First-principles data

Compound, System, Theory, Remark, Initial-state O 1s binding-energy shift (relative to its element's mean in the defect-free film) [eV], Initial-state O 1s binding-energy shift (relative to the same atom without the defect) [eV]
amorphous In-Zn oxide (In:Zn = 1:3), "O atom (bonded to 1 In and 3 Zn; 3.48 Å from the defect) at an O vacancy holding one H (charge +1; as H on metal; the missing O was bonded to 1 In and 3 Zn; nearest metals In at 1.8 Å, Zn at 2.1 Å, Zn at 2.2 Å, Zn at 2.2 Å and In at 3.3 Å)", r2SCAN meta-GGA, "not checked against measurements; a learned potential made the glass; without the cell's charged background, about 0.2 eV higher per unit of positive charge; with the core hole its sign may differ", 0.02, 0.20
a-InGaZnO (In:Ga:Zn = 3:1:1), "O atom (bonded to 3 In; 2.48 Å from the defect) at an O vacancy (charge +2; the missing O was bonded to 3 In and 1 Zn; nearest metals In at 2.5 Å, In at 2.6 Å, Zn at 2.7 Å, In at 2.9 Å and In at 3.4 Å)", r2SCAN meta-GGA, "not checked against measurements; a learned potential made the glass; without the cell's charged background, about 0.2 eV higher per unit of positive charge; with the core hole its sign may differ", 0.18, 0.31
a-InGaZnO (In:Ga:Zn = 2:3:1), "O atom (bonded to 1 In, 2 Ga and 1 Zn; 3.55 Å from the defect) at interstitial H (charge +1; as a hydroxyl; nearest metals Ga at 2.3 Å, Zn at 2.5 Å, In at 2.6 Å, Ga at 3.0 Å and In at 3.2 Å)", r2SCAN meta-GGA, "not checked against measurements; a learned potential made the glass; without the cell's charged background, about 0.2 eV higher per unit of positive charge; with the core hole its sign may differ", 0.10, -0.14
amorphous Ga-Zn-O with Ga:Zn = 1:5, "O atom (bonded to 2 Ga and 2 Zn; 2.91 Å from the defect) at an O vacancy holding one H (charge +1; as H on metal; the missing O was bonded to 1 Ga and 2 Zn; nearest metals Ga at 1.8 Å, Zn at 1.9 Å, Zn at 2.4 Å, Zn at 3.3 Å and Zn at 3.6 Å)", r2SCAN meta-GGA, "not checked against measurements; a learned potential made the glass; without the cell's charged background, about 0.2 eV higher per unit of positive charge; with the core hole its sign may differ", 0.87, 0.10
Ga2O3 (amorphous), "O atom (bonded to 3 Ga; 2.67 Å from the defect) at an O vacancy holding one H (charge +1; as H on metal; the missing O was bonded to 3 Ga; nearest metals Ga at 1.7 Å, Ga at 1.9 Å, Ga at 2.3 Å, Ga at 3.0 Å and Ga at 3.7 Å)", r2SCAN meta-GGA, "not checked against measurements; a learned potential made the glass; without the cell's charged background, about 0.2 eV higher per unit of positive charge; with the core hole its sign may differ", 0.69, 0.36
a-InGaZnO (In:Ga:Zn = 4:1:1), "O atom (bonded to 3 In and 1 Ga; 3.28 Å from the defect) at an O vacancy (charge +2; the missing O was bonded to 2 In and 1 Ga; nearest metals In at 2.3 Å, Ga at 2.6 Å, In at 2.8 Å, Zn at 3.0 Å and In at 3.8 Å)", r2SCAN meta-GGA, "not checked against measurements; a learned potential made the glass; without the cell's charged background, about 0.2 eV higher per unit of positive charge; with the core hole its sign may differ", 0.78, 0.17
amorphous In-Zn-O with In:Zn = 1:2, "O atom (bonded to 1 In and 3 Zn; 2.73 Å from the defect) at an O vacancy holding two H (charge +2; as one H on metal and a hydroxyl; the missing O was bonded to 1 In and 3 Zn; nearest metals Zn at 1.7 Å, In at 1.9 Å, Zn at 2.2 Å, Zn at 2.7 Å and In at 3.3 Å)", r2SCAN meta-GGA, "not checked against measurements; a learned potential made the glass; without the cell's charged background, about 0.2 eV higher per unit of positive charge; with the core hole its sign may differ", 0.34, 0.39
amorphous Ga-Zn oxide (Ga:Zn = 5:1), "O atom (bonded to 2 Ga and 1 Zn; 3.12 Å from the defect) at interstitial H (charge -1; as a hydroxyl; nearest metals Ga at 2.5 Å, Zn at 2.5 Å, Ga at 2.6 Å, Ga at 2.7 Å and Ga at 2.9 Å)", r2SCAN meta-GGA, "not checked against measurements; a learned potential made the glass; metals trap two of the electrons; without the cell's charged background, about 0.2 eV higher per unit of positive charge; with the core hole its sign may differ", 0.26, -0.04